First-principles data

| Formula | Space group | Case | Functional | Remark | Result |
|---|---|---|---|---|---|
| interstitially incorporated Ca in amorphous In2O3 | - | q = +2, cell-to-cell mean | DFT-r2SCAN | a learned potential made the glass | Q_Bader(Ca) at the initial minimum of the migration path 1.58 e; total magnetic moment in the initial state of migration 0.0 Bohr magnetons; Ca nearest-neighbor distance before migration 2.23 Å; network deformation energy of the glass in the initial configuration of the diffusion hop 2.98 eV |
| Au | Fm-3m | Ca migration by the vacancy mechanism, on Au's site, paired with a vacancy of Au | DFT-r2SCAN | - | Bader charge on Ca at the saddle point 1.40 e; transition-state calcium magnetic moment 0 Bohr magnetons; relaxation volume at the saddle point 3.4 Å³; shortest Ca–Au separation in the transition-state geometry 2.92 Å |
| one Ca atom on free-standing monolayer 1H-WS2 with O in place of one S of the upper face | - | where it lands from below | r2SCAN+rVV10 | - | Bader charge of Ca 1.05 e; closest Ca–S distance 2.77 Å |
| 1H-MoTe2 monolayer, free-standing, with one top-side Te point vacancy and one Ca atom | - | where the adatom comes to rest after approaching the upper face | r2SCAN+rVV10 | - | Bader charge of Ca 1.40 e; Hirshfeld-partitioned spin magnetization on Ca 0.15 Bohr magnetons; spin moment of the whole cell (N↑ − N↓) 2 Bohr magnetons; closest Ca–Mo distance 3.14 Å |